## Al₆Au₃Fe (space group P3m1, no. 156)
r2SCAN results
energy of formation: -0.34 eV per atom

## Al₅Co₂Zr (space group I4/mmm, no. 139)
r2SCAN results
energy of formation: -0.52 eV per atom